Formula	Symmetry	System	lab value	Functional	Result
LaB2C	R-3m	neutral antisite B on the C sublattice, cell size N_atoms = 48	-	r²SCAN	mean outward shift of the defect site's first shell of neighbours 0.100 Å; largest shift of a host atom 0.100 Å
HfSc2BaO6	Pmc2_1	neutral Sc monovacancy, 40-atom supercell, referenced to the pure elements	-	PET-OMat-S (machine-learned potential)	defect formation energy 11.5 eV
Cs2SiF6	Fm-3m	-	formation enthalpy -2801 kJ/mol, or -3.226 eV/atom (298 K)	GGA-PBEsol	energy of formation -3.2 eV per atom
NiTiBaAs2	I-4m2	(100) face, 10.0 Å thick film	-	HSE06	work function 3.7 eV
GdRbTe4	P4/nbm	-	-	r²SCAN	largest spin moment on one atom 6.796 μB
Au2Pt7Sr3	C2/m	Cd-for-Au substitution, 1-in-6 replacement	-	GGA-PBEsol	substitution energy -0.1 eV
Ga4Ir2Sr3	C2/m	(010) face, 8.9 Å thick film	-	GGA-PBEsol	work function 3.3 eV
MgHg2Se3	Imm2	(100) surface, 6.5 Å film	-	r²SCAN	electron affinity 4.2 eV